| Compound | Space group | Functional | Result | measured |
|---|---|---|---|---|
| cubic Co2AlRh3S8 (cobalt aluminum rhodium sulfide) | P4332 | r2SCAN+DMFT at 600 K with no U on the anions | threshold energy hν for an absorption coefficient of 5 per μm (insulator, DMFT) 1.2 eV; solar-weighted absorptance of the 200-nm-thick insulator film from dynamical mean-field theory 77 %; DMFT absorption coefficient at 633 nm 23.8 per μm; R(633 nm) from DMFT 39 % | - |
| triclinic MnCrVO6 (manganese chromium vanadium oxide) | P-1 | r2SCAN+DMFT at 600 K with no U on the anions | threshold energy hν for an absorption coefficient of 5 per μm (insulator, DMFT) 2.3 eV; solar-weighted absorptance of the 200-nm-thick insulator film from dynamical mean-field theory 29 %; DMFT absorption coefficient at 633 nm 1.5 per μm; R(633 nm) from DMFT 20 %; PM-state gap in the DMFT optical-response calculation 1.8 eV | - |
| monoclinic Ge2V2O7 | C2/c | r2SCAN+DMFT at 600 K with no U on the anions | threshold energy hν for an absorption coefficient of 5 per μm (insulator, DMFT) 2.0 eV; solar-weighted absorptance of the 200-nm-thick insulator film from dynamical mean-field theory 40 %; DMFT absorption coefficient at 633 nm 4.9 per μm; R(633 nm) from DMFT 13 %; PM-state gap in the DMFT optical-response calculation 1.3 eV | - |
| bixbyite-type Fe2O3 | - | PBEsol+DMFT at 600 K with no U on the anions | threshold energy hν for an absorption coefficient of 5 per μm (insulator, DMFT) 3.3 eV; DMFT absorption coefficient at 633 nm 0.0 per μm; R(633 nm) from DMFT 11 %; PM-state gap in the DMFT optical-response calculation 3.1 eV; share of incident solar energy absorbed by a 200 nm thin film in DMFT 4 % | band gap 1.9 eV (β) |
| tetragonal VWO4 (vanadium tungsten oxide) | I41md | r2SCAN+DMFT at 600 K with no U on the anions | threshold energy hν for an absorption coefficient of 5 per μm (insulator, DMFT) 1.1 eV; share of incident solar energy absorbed by a 200 nm thin film in DMFT 78 %; DMFT absorption coefficient at 633 nm 20.6 per μm; R(633 nm) from DMFT 23 % | - |
| tetragonal Mg4VO5 (magnesium vanadium oxide) | I4/m | r2SCAN+DMFT at 600 K with no U on the anions | threshold energy hν for an absorption coefficient of 5 per μm (insulator, DMFT) 4.2 eV; solar-weighted absorptance of the 200-nm-thick insulator film from dynamical mean-field theory 0.00 %; DMFT absorption coefficient at 633 nm 0.0 per μm; R(633 nm) from DMFT 8 %; PM-state gap in the DMFT optical-response calculation 2.5 eV | - |
| monoclinic HfV3O9 (hafnium vanadium oxide) | Cc | r2SCAN+DMFT at 600 K with no U on the anions | threshold energy hν for an absorption coefficient of 5 per μm (insulator, DMFT) 1.1 eV; solar-weighted absorptance of the 200-nm-thick insulator film from dynamical mean-field theory 50 %; DMFT absorption coefficient at 633 nm 3.8 per μm; R(633 nm) from DMFT 11 % | - |
| orthorhombic AlVWO6 (aluminum vanadium tungsten oxide) | Pbcn | r2SCAN+DMFT at 600 K with no U on the anions | threshold energy hν for an absorption coefficient of 5 per μm (insulator, DMFT) 1.9 eV; share of incident solar energy absorbed by a 200 nm thin film in DMFT 54 %; DMFT absorption coefficient at 633 nm 5.2 per μm; R(633 nm) from DMFT 20 % | - |
| monoclinic LiPdCrO4 (lithium palladium chromium oxide) | P2/m | r2SCAN+DMFT at 600 K with no U on the anions | threshold energy hν for an absorption coefficient of 5 per μm (insulator, DMFT) 1.6 eV; share of incident solar energy absorbed by a 200 nm thin film in DMFT 58 %; DMFT absorption coefficient at 633 nm 11.6 per μm; R(633 nm) from DMFT 24 % | - |
| monoclinic VO (vanadium oxide) | C2/m | r2SCAN+DMFT at 600 K with no U on the anions | threshold energy hν for an absorption coefficient of 5 per μm (insulator, DMFT) 1.5 eV; share of incident solar energy absorbed by a 200 nm thin film in DMFT 63 %; DMFT absorption coefficient at 633 nm 8.7 per μm; R(633 nm) from DMFT 23 % | - |
| monoclinic Nb6V3O11 (niobium vanadium oxide) | C2 | r2SCAN+DMFT at 600 K with no U on the anions | threshold energy hν for an absorption coefficient of 5 per μm (insulator, DMFT) 1.4 eV; solar-weighted absorptance of the 200-nm-thick insulator film from dynamical mean-field theory 73 %; DMFT absorption coefficient at 633 nm 21.3 per μm; R(633 nm) from DMFT 38 % | - |
| monoclinic ZnFeO(PO4) | Cc | PBEsol+DMFT at 600 K with no U on the anions | threshold energy hν for an absorption coefficient of 5 per μm (insulator, DMFT) 4.6 eV; DMFT absorption coefficient at 633 nm 0.0 per μm; R(633 nm) from DMFT 9 %; PM-state gap in the DMFT optical-response calculation 2.1 eV; share of incident solar energy absorbed by a 200 nm thin film in DMFT 2 % | - |
| Mn2PdO6 | Pnma | PBEsol+DMFT at 600 K with no U on the anions | threshold energy hν for an absorption coefficient of 5 per μm (insulator, DMFT) 1.3 eV; DMFT absorption coefficient at 633 nm 17.4 per μm; R(633 nm) from DMFT 33 %; PM-state gap in the DMFT optical-response calculation 0.9 eV; solar-weighted absorptance of the 200-nm-thick insulator film from dynamical mean-field theory 74 % | - |
| B1 MnO | - | PBEsol+DMFT at 600 K with no U on the anions | threshold energy hν for an absorption coefficient of 5 per μm (insulator, DMFT) 3.3 eV; DMFT absorption coefficient at 633 nm 0.1 per μm; R(633 nm) from DMFT 13 %; PM-state gap in the DMFT optical-response calculation 1.3 eV; share of incident solar energy absorbed by a 200 nm thin film in DMFT 7 % | band gap 3.6 eV (manganosite) |
| monoclinic La5V2O12 (lanthanum vanadium oxide) | C2 | r2SCAN+DMFT at 600 K with no U on the anions | threshold energy hν for an absorption coefficient of 5 per μm (insulator, DMFT) 3.2 eV; share of incident solar energy absorbed by a 200 nm thin film in DMFT 13 %; DMFT absorption coefficient at 633 nm 0.1 per μm; R(633 nm) from DMFT 15 % | - |